First-principles data

compound & space group & theory & ε$_{1}$ at 633 nm & imaginary dielectric function ε$_{2}$(633 nm) \\
\hline
NiPt5Ag2 & I4/mmm & r2SCAN meta-GGA & -16 & 24 \\
Zr$_{2}$MoRu$_{5}$B$_{2}$ & P4/mbm & r2SCAN meta-GGA & 14 & 35 \\
Ca$_{2}$Pd$_{4}$GaSn$_{3}$ & P-4m2 & r2SCAN meta-GGA & -14 & 9.9 \\
BaNiAs$_{2}$ & Fmm2 & r2SCAN meta-GGA & 2.3 & 8.5 \\